With RPBE on rescaled rev-vdW-DF2 geometries, we obtain for Pd in place of one Ti atom 4.7 Å below the Si-terminated C54-TiSi2(111) surface (axes a < b < c) (remark: the same calculation in rev-vdW-DF2 missed its lab check on pure metals; the clean surface is partly reconstructed) a formation energy of substitutional Pd on the Ti site (referenced to the elemental solids) of 1.56 eV.
Calculations on substitutional Cl at the Si site 1.9 Å below the Co/Si-terminated CoSi2(110) surface with rev-vdW-DF2 (remark: this method missed its lab check on pure metals) yield a Cl-for-Si substitutional energy with μ(Cl) = E(HCl, gas) − ½E(H2, gas) and μ(Si) = E(solid Si) per atom of 3.28 eV and an energy of the impurity at this site relative to the same kind of site 3.8 Å deep (negative means more stable here) of 0.26 eV.
With BEEF-vdW on rescaled rev-vdW-DF2 geometries, we obtain for Ti in place of one Cu atom 3.7 Å below the Cu(110) surface (remark: the same calculation in rev-vdW-DF2 missed its lab check on pure metals) a formation energy of substitutional Ti on the Cu site (referenced to the elemental solids) of 0.30 eV.
With RPBE on rescaled rev-vdW-DF2 geometries, we obtain for Si in place of one Nb atom 4.1 Å below the Si-terminated NbSi2(10-12) surface (remark: the same calculation in rev-vdW-DF2 missed its lab check on pure metals) a formation energy of substitutional Si on the Nb site (referenced to the elemental solids) of 3.96 eV.
Calculations on a single Nb-for-Al substitution in the surface plane of IrAl(110) with mixed Al/Ir termination with rev-vdW-DF2 (remark: this method missed its lab check on pure metals) yield a formation energy of substitutional Nb on the Al site (referenced to the elemental solids) of 0.95 eV and an energy of the impurity at this site relative to the same kind of site 4.4 Å deep (negative means more stable here) of -0.65 eV.
With RPBE on rescaled rev-vdW-DF2 geometries, we obtain for Sb in place of one Co atom 0.9 Å below the Co/Si-terminated CoSi(100) surface (Sb relaxes off the site) (remark: the same calculation in rev-vdW-DF2 missed its lab check on pure metals; the clean slab may be magnetic) a Sb_Co defect formation energy with chemical potentials from gas-phase SbH3 minus 3/2 H2 for Sb and the ferromagnetic elemental solid for Co of -0.75 eV.
Calculations on O in place of one Ir atom 0.6 Å below the Si-terminated IrSi(011) surface (axes b < a < c, O relaxes off the site) with rev-vdW-DF2 (remark: this method missed its lab check on pure metals) yield a formation energy of substitutional O on the Ir site relative to H2O(g) − H2(g) and Ir(s) of 0.44 eV and an energy of the impurity at this site relative to the same kind of site 3.5 Å deep (negative means more stable here) of -1.35 eV.
Calculations on a single substitutional As impurity in the surface plane of Pt(111) with rev-vdW-DF2 (remark: this method missed its lab check on pure metals) yield an energy change on replacing one platinum atom with arsenic drawn from gaseous AsH3 less 3/2 H2, the removed atom going to solid platinum of -1.72 eV and an energy of the impurity at this site relative to the same kind of site 4.6 Å deep (negative means more stable here) of -0.81 eV.
Calculations on Hf in place of one Pd atom 4.5 Å below the Pd(111) surface with BEEF-vdW on rescaled rev-vdW-DF2 geometries (remark: the same calculation in rev-vdW-DF2 missed its lab check on pure metals) yield a formation energy of substitutional Hf on the Pd site (referenced to the elemental solids) of -4.08 eV.
With r²SCAN+rVV10 on rescaled rev-vdW-DF2 geometries, we obtain for the In_Si defect at a site 4.2 Å beneath the Ru/Si-terminated (110) surface of CsCl-structured RuSi (remark: the same calculation in rev-vdW-DF2 missed its lab check on pure metals) an energy change on replacing one silicon atom with indium drawn from gaseous InH3 less 3/2 H2, the removed atom going to solid silicon of 0.11 eV.
With RPBE on rescaled rev-vdW-DF2 geometries, we obtain for a single C_Rh defect on a site 4.5 Å under the stepped (211) surface of Rh (C relaxes off the site) (remark: the same calculation in rev-vdW-DF2 missed its lab check on pure metals) a substitutional defect formation energy (μ_C from gaseous CH4 minus 2 H2, μ_Rh from bulk solid Rh) of 3.56 eV.
Calculations on a single As-for-Si substitution in the surface plane of Ti5Si3(0001) with mixed Si/Ti termination with BEEF-vdW on rescaled rev-vdW-DF2 geometries (remark: the same calculation in rev-vdW-DF2 missed its lab check on pure metals) yield an energy change on replacing one silicon atom with arsenic drawn from gaseous AsH3 less 3/2 H2, the removed atom going to solid silicon of -1.92 eV and an energy of the impurity at this site relative to the same kind of site 5.1 Å deep (negative means more stable here) of -0.91 eV.
With r²SCAN+rVV10 on rescaled rev-vdW-DF2 geometries, we obtain for Al/Rh-terminated RhAl(110) with one Al atom 2.2 Å below the surface replaced by B (remark: the same calculation in rev-vdW-DF2 missed its lab check on pure metals) an energy change on replacing one aluminum atom with boron drawn from gaseous BH3 less 3/2 H2, the removed atom going to solid aluminum of 1.70 eV and an energy of the impurity at this site relative to the same kind of site 4.3 Å deep (negative means more stable here) of -0.33 eV.
With r²SCAN, we obtain for Ru_Ta in a-Ta50C25N25 (mean over sites) (remark: not checked against measurements; a learned potential made the glass) a substitutional energy with respect to bulk ruthenium and bulk tantalum of 1.21 eV.
Calculations on Ti in place of one Al atom 4.7 Å below the Al-terminated θ-CuAl2(001) surface with rev-vdW-DF2 (remark: this method missed its lab check on pure metals) yield a formation energy of substitutional Ti on the Al site (referenced to the elemental solids) of -0.30 eV.
Calculations on Si-terminated hexagonal MoSi2(10-11) with one Mo atom 1.2 Å below the surface replaced by N (N relaxes off the site) with rev-vdW-DF2 (remark: this method missed its lab check on pure metals) yield an energy change on replacing one molybdenum atom with nitrogen drawn from gaseous NH3 less 3/2 H2, the removed atom going to solid molybdenum of 1.65 eV and an energy of the impurity at this site relative to the same kind of site 4.6 Å deep (negative means more stable here) of -2.60 eV.